Simulation summary

- SrMgZnGe2 [I-4m2], (100) surface, 10.9 Å film: r2SCAN surface energy γ 0.94 J m⁻²
- NiPdY4 (001) [C2/c], 5.1 Å thick film: r2SCAN average nearest-neighbor distance 2.635 Å, film thickness measured between the outermost atomic centers 3.829 Å, minimum interatomic distance 2.615 Å
- Ba2Se3 (001) [P-1], 6.5 Å thick film: r2SCAN calculated energy gap 2.00 eV
- Cu2NiMn (100) [I-4m2], 7.2 Å thick film: r2SCAN surface energy γ 1.93 J m⁻²
- PdSc3Ge3 (100) [C2/m], 9.5 Å thick film: r2SCAN+rVV10 surface energy γ 1.72 J m⁻²
- Pb6Cd2SeTe7 [Pm], neutral Cd vacancy (next to 6 Te), 32-atom cell, from the pure elements: PBEsol (remark: doubtful) defect formation energy 1.45 eV
- YZrN2 [R-3m]: r2SCAN formation energy from the elements -1.99 eV/atom
- BeZnGe2As4 [I-4]: HISS calculated smallest direct gap 1.911 eV
- Al2CuRh3 [P4/mmm]: PBEsol electronic DOS in a window of about ±0.4 eV centered on the Fermi energy 0.598 states/eV per atom
- Zn3SSeTe (100) [Imm2], 8.1 Å thick film: HSEsol calculated energy gap 2.38 eV
- LaFeSi2 [R-3m], (11-20) surface, 7.8 Å film: MACE-MPA-0 (machine-learned potential) surface energy γ 1.23 J m⁻²
- In5Sn6 [C2/m], (100) surface, 9.1 Å film: PBEsol surface energy γ 0.47 J m⁻²